With VASP (PBEsol with hybrid band edges), we obtain for 850 °C-grown CuGaS2 + 50% CuGaSe2 alloy (anion share 1, Cu share 1, Zn dopant at 10^15 atoms/cm³) an acceptor binding energy of 0.115 eV and a supersaturation Δμ of -1.51 eV.